Simulation summary

When non-polar orthorhombic (Pbcn) HfO2 with Y on 3.12% of the cation sites and F on 1.56% of the anion sites (stress-free, one quasi-random Hf31YO63F cell) is calculated with DFT-PBEsol (remark: not checked against measurements), the computed band gap (counting any defect levels) is 4.76 eV.

We ran DFT-PBEsol on wurtzite ZnO with Mg on 16.7% of the cation sites ((0001) film at +3% biaxial strain, one quasi-random Zn40Mg8O48 cell) (remark: the same calculation in HSE06 missed its lab check) and found that its computed band gap (counting any defect levels) is 1.12 eV.

When anatase-type TiO₂ with O-site co-doping by 1 N and 1 F per 8 formula units (lowest arrangement found, stress-free, space group Cmm2) is calculated with HSE06 on r²SCAN+rVV10 geometries (remark: not checked against measurements), the computed band gap is 2.81 eV.

We ran HSE06 on r²SCAN+rVV10 geometries on antipolar orthorhombic (Pbca) Hf0.5Zr0.5O2 with Ti on 18.8% of the cation sites (stress-free, one quasi-random Hf13Zr13Ti6O64 cell) (remark: not checked against measurements) and found that its computed band gap (counting any defect levels) is 4.30 eV.

When (Sc, Sb) co-doped rutile TiO₂ with 2 Sc and 2 Sb on Ti sites in 8 formula units (lowest arrangement found, stress-free, space group C2/m) is calculated with r²SCAN+rVV10 (remark: not checked against measurements), the computed band gap is 2.39 eV.

When yttrium–silicon co-doped tetragonal ZrO₂ (P42/nmc), on 6.25% and 3.12% of cation sites respectively, with 1.56% of O sites vacant as compensation (stress-free, one quasi-random Zr29Y2SiO63 cell) is calculated with DFT-HSE06 (remark: not checked against measurements; the tetragonal cell is distorted, and is tetragonal only on average), the computed band gap (counting any defect levels) is 5.77 eV.

When polar orthorhombic Hf₀.₅Zr₀.₅O₂ (space group 29) with cation-site Bi at 18.8% and compensating O vacancies on 4.69% of the O sublattice (stress-free, one quasi-random Hf13Zr13Bi6O61 cell, uniform polarization reversal with the polar and spacer layers swapping roles) is calculated with HSE06 on r²SCAN+rVV10 geometries (remark: includes an atom's hop to another site), the computed band gap (at the transition state) is 3.68 eV.

We ran DFT-r2SCAN on vacancy-compensated Al-doped HfO₂ in the antipolar Pbca structure, 6.25% Al on cation sites, 1.56% V_O on O sites (clamped to the polar phase's (111) plane at -3% biaxial strain, in its own lowest orientation, one quasi-random Hf30Al2O63 cell) (remark: not checked against measurements) and found that its computed band gap (counting any defect levels) is 4.06 eV.

We ran HSE06 on r²SCAN+rVV10 geometries on α-PbO2-type TiO2 with 1 Be for Ti and 1 O vacancy in 16 formula units (lowest arrangement found, stress-free, space group P1) (remark: not checked against measurements; the α-PbO2-type cell is partly reconstructed; the α-PbO2-type cell's phonons weren't tested) and found that its computed band gap is 4.23 eV.

When the 180° polarization domain wall on the (100) plane of orthorhombic Hf₀.₅Zr₀.₅O₂ (space group No. 29, Pca2_1) (with the tetragonal pattern kept and the polar layers shifted by half a cell, cations ordered in planes that alternate along c, at -3% biaxial strain across the polar axis) is calculated with HSE06 on r²SCAN+rVV10 geometries (remark: not checked against measurements), the computed band gap (of a single domain, on the supercell's k-mesh) is 5.61 eV, the computed band gap (with the walls, on the supercell's k-mesh) is 5.57 eV, the valence band edge relative to a single domain's is 0.04 eV and the conduction band edge relative to a single domain's is 0.00 eV.

When h-BN-like GaN with 8.33% Sc substitution on the cation sublattice, layers constrained to be planar (clamped to the wurtzite phase's (0001) plane at +2% biaxial strain, one quasi-random Ga44Sc4N48 cell) is calculated with r²SCAN+rVV10 (remark: the same calculation in HSE06 missed its lab check), the computed band gap (counting any defect levels) is 2.15 eV.

When Ca/Ta co-doped rocksalt AlN with 25% Ca and 12.5% Ta on the cation sites (stress-free, one quasi-random Al30Ca12Ta6N48 cell) is calculated with HSE06 on r²SCAN+rVV10 geometries (remark: this method missed its lab check), the computed band gap (counting any defect levels) is 2.69 eV.

When layered hexagonal (held flat) AlN with B on 6.25% of the cation sites (stress-free, one quasi-random Al45B3N48 cell) is calculated with DFT-PBEsol (remark: the same calculation in HSE06 missed its lab check), the computed band gap (counting any defect levels) is 3.02 eV.

When polar orthorhombic Hf₀.₅Zr₀.₅O₂ (space group 29) with cation-site Sr at 6.25% and compensating O vacancies on 3.12% of the O sublattice ((111) film at 0% biaxial strain, one quasi-random Hf15Zr15Sr2O62 cell) is calculated with DFT-PBEsol (remark: not checked against measurements), the computed band gap (counting any defect levels) is 3.55 eV.

When layered hexagonal AlN (layers constrained to be planar) co-doped with 8.33% Mg on the cation sublattice and 8.33% O on the anion sublattice (stress-free, one quasi-random Al44Mg4N44O4 cell) is calculated with HSE06 on r²SCAN+rVV10 geometries (remark: this method missed its lab check), the computed band gap (counting any defect levels) is 4.51 eV.

We ran DFT (LDA) on (Y, Sb) co-doped rutile TiO₂ with 1 Y and 1 Sb on Ti sites in 8 formula units (lowest arrangement found, stress-free, space group C2) (remark: not checked against measurements) and found that its computed band gap is 2.08 eV.

When a 4-layer stack of GaS in AbbA BccB CaaC AbbA stacking (sites lettered from the bottom, anions in capitals) is calculated with DFT (LDA) (remark: not checked against measurements), the computed band gap is 1.59 eV.

When a 180° ferroelectric domain wall lying in the (213̄0) plane of wurtzite BN (an IDB* with a kink every 2½ cells, whose step moves those kinks, at -4% biaxial strain across the polar axis) is calculated with r²SCAN+rVV10 (remark: not checked against measurements; small changes of the gap are unreliable), the computed band gap (of a single domain, on the supercell's k-mesh) is 5.33 eV, the computed band gap (with the walls, on the supercell's k-mesh) is 5.39 eV, the valence band edge relative to a single domain's is -0.02 eV and the conduction band edge relative to a single domain's is 0.05 eV.

When polar orthorhombic (Pca21) Hf0.5Zr0.5O2 with Sr on 3.12% of the cation sites and compensating vacancies on 1.56% of the O sites ((001) film at +3% biaxial strain, one quasi-random Zr16Hf15SrO63 cell) is calculated with DFT (LDA) (remark: not checked against measurements), the computed band gap (counting any defect levels) is 3.33 eV.

We ran HSE06 on r²SCAN+rVV10 geometries on Ca-doped monoclinic Hf₀.₅Zr₀.₅O₂ (P21/c) with Ca on 3.12% of cation sites and charge-compensating vacancies on 1.56% of O sites (clamped to the polar phase's (001) plane at -1% biaxial strain, in its own lowest orientation, one quasi-random Zr16Hf15CaO63 cell) (remark: not checked against measurements) and found that its computed band gap (counting any defect levels) is 5.35 eV.

We ran HSE06 on r²SCAN+rVV10 geometries on h-BN-like AlN with 4.17% B substitution on the cation sublattice, layers constrained to be planar (clamped to the wurtzite phase's (0001) plane at +3% biaxial strain, one quasi-random Al46B2N48 cell) (remark: this method missed its lab check) and found that its computed band gap (counting any defect levels) is 4.56 eV.

When orthorhombic Pbcn HfO₂ (clamped to the polar phase's (001) plane at 0% biaxial strain, in its own lowest orientation) is calculated with r²SCAN+rVV10 (remark: not checked against measurements), the computed band gap is 5.29 eV.

We ran HSE06 on r²SCAN+rVV10 geometries on wurtzite Al0.67Sc0.33N with Mg on 8.33% of the cation sites and Hf on 8.33% of the cation sites (stress-free, one quasi-random Al24Sc16Hf4Mg4N48 cell) (remark: this method missed its lab check) and found that its computed band gap (counting any defect levels) is 3.52 eV.

When polar orthorhombic (Pca21) HfO2 with Lu on 3.12% of the cation sites and Nb on 3.12% of the cation sites (stress-free, one quasi-random Hf30LuNbO64 cell, lowest unconstrained path found for polarization reversal in 32 formula units) is calculated with HSE06 on r²SCAN+rVV10 geometries, the computed band gap (at the transition state) is 4.73 eV.

When polar orthorhombic (Pca21) Hf₀.₅Zr₀.₅O₂ with Gd on 3.12% of the cation sites and Ta on 3.12% of the cation sites (stress-free, one quasi-random Hf15Zr15GdTaO64 cell, uniform polarization reversal through the tetragonal structure) is calculated with HSE06 on r²SCAN+rVV10 geometries (remark: 4f levels left out), the computed band gap (at the transition state) is 5.51 eV.

We ran HSE06 on r²SCAN+rVV10 geometries on polar orthorhombic (Pca21) HfO2 with Sc on 6.25% of the cation sites and F on 3.12% of the anion sites (stress-free, one quasi-random Hf30Sc2O62F2 cell, uniform polarization reversal with oxygen crossing the cation planes, through Pbcm) and found that its computed band gap (at the transition state) is 5.85 eV.

We ran HSE06 on r²SCAN+rVV10 geometries on wurtzite-structure AlN containing 8.33 at.% calcium and 8.33 at.% titanium relative to total cations ((0001) film at +3% biaxial strain, one quasi-random Al40Ca4Ti4N48 cell) (remark: this method missed its lab check) and found that its computed band gap (counting any defect levels) is 2.94 eV.

We ran HSE06 on r²SCAN+rVV10 geometries on a rock-salt MgO supercell with 4 of its 16 Mg atoms replaced by Be (one quasi-random cell, (111) film clamped to the lattice of TiN, space group P1) (remark: not checked against measurements; for one orientation of the dopants) and found that its computed band gap is 6.25 eV.

We ran DFT-r2SCAN on antipolar orthorhombic (Pbca) ZrO2 with Ge on 3.12% of the cation sites and uncompensated vacancies on 3.12% of the O sites (stress-free, one quasi-random Zr31GeO62 cell) (remark: not checked against measurements) and found that its computed band gap (counting any defect levels) is 1.48 eV.

When polar orthorhombic ZrO₂ (space group 29) with cation-site Gd at 6.25% and compensating O vacancies on 1.56% of the O sublattice ((111) film at +1% biaxial strain, one quasi-random Zr30Gd2O63 cell) is calculated with DFT-PBEsol (remark: not checked against measurements; 4f levels left out), the computed band gap (counting any defect levels) is 3.51 eV.

We ran DD-PBE0 on r²SCAN+rVV10 geometries on rutile TiO2 with 2 Al for Ti and 1 O vacancy in 16 formula units (lowest arrangement found, (100) film at -2% biaxial strain, space group Cm) (remark: not checked against measurements; the rutile cell can't hold a distortion that may lower it) and found that its computed band gap is 3.40 eV.

When anatase TiO₂ co-doped with 2 Al on Ti and 2 Cl on O sites per 8 formula units (lowest arrangement found, stress-free, space group P-1) is calculated with HSE06 on r²SCAN+rVV10 geometries (remark: not checked against measurements), the computed band gap is 3.95 eV.